DFT results

[HSE06@PBE] ordered Hf0.5Zr0.5O2 (Pc, no. 7): calculated band-gap energy = 5.91 eV
[HSE06] Y2WN2O2 (P-6m2, no. 187), at a pressure of 2.5 GPa: calculated band-gap energy = 0.00 eV
[HSEsol] Sb2SeTe2, free-standing 2D crystal: calculated band-gap energy = 0.90 eV
[HSE06] WPtS4 (C2/m, no. 12), at a pressure of 3 GPa: calculated band-gap energy = 0.88 eV
[PBEsol] WTaCSi (R3m, no. 160): calculated band-gap energy = 0.00 eV
[HSE06] GeSSe, sheet: calculated band-gap energy = 0.69 eV
[HSE06] ordered Sn0.125Si0.375Ge0.5 (Pmm2, no. 25): calculated band-gap energy = 0.79 eV
[HSE06@PBE] ordered K0.5Li0.5NbO3 (C2, no. 5), +2.4% biaxial (001) strain at constant perpendicular cell length: calculated band-gap energy = 5.31 eV